DFT results

When S incorporated on the O sublattice paired with In incorporated on the Hf sublattice in monoclinic hafnium(IV) oxide (in its lowest form at each charge) is calculated with HSE06 (remark: not checked against measurements), the lowest principal value of the elastic dipole (positive if it expands the crystal) (charge +1, Fermi level at the valence band top) is 7.0 eV, the middle principal value of the elastic dipole (positive if it expands the crystal) (charge +1, Fermi level at the valence band top) is 15.8 eV and the highest principal value of the elastic dipole (positive if it expands the crystal) (charge +1, Fermi level at the valence band top) is 20.2 eV.
We ran r2SCAN+rVV10 on the band of the Si-O stretch of O bonded to Hf and Si (mixed with the Hf-O stretch of O bonded to Hf and Si; one mode per cell) at the reacting site after the step O-H* + HfI4 → O-HfI3* + HI on (101) surface of α-cristobalite SiO2 with 4.9 Q³ silanols/nm² (1.6 nm² cell) (remark: not checked against measurements; the product may have lower forms) and found that its infrared intensity (per cell, field normal to the surface) is 450 km/mol.